| formula | symmetry | case | method | A_iso(¹³C) [MHz] | dipolar ¹³C hyperfine coupling constant T (A∥ = a_iso + 2T) [MHz] | Voronoi spin population of the atom [electrons] | site-projected net spin of s character (PAW sphere) [electrons] | site-projected net spin of p character (PAW sphere) [electrons] |
|---|---|---|---|---|---|---|---|---|
| 4H-SiC | P63mc | Zn on Si's site, 4H polytype, charge +1, spin 3/2, on the hexagonal site of Si, about C3v symmetry, nucleus: C with 4 Si at 1.88 to 1.90 Å, 2.95 Å from the atom with the most spin, mean of 3 alike | HSE06 | 2.79 | 1.65 | 0.045 | 0.002 | 0.027 |